Simulation summary

formula  symmetry  method  softest optical mode frequency at q = 0 (negative if unstable) [1/cm]
Ni2LaSi2  I4/mmm  DFT-HSE06  84.60